DFT results

compound & space group & system & theory & remark & principal ⁴⁷Ti hyperfine value (smallest in size) [MHz] & principal ⁴⁷Ti hyperfine value (middle in size) [MHz] & principal ⁴⁷Ti hyperfine value (largest in size) [MHz] & core-polarization part of the isotropic ⁴⁷Ti hyperfine coupling [MHz] \\
\hline
anatase TiO2 & I41/amd & vacancy of Ti, charge -1, spin 1/2, about Cs symmetry, nucleus: Ti with 6 O at 1.80 to 2.23 Å, 3.18 Å from the atom with the most spin & HSE06 & this charge is never the stable one; the state is in doubt & 1.04 & 1.18 & 1.19 & -0.21 \\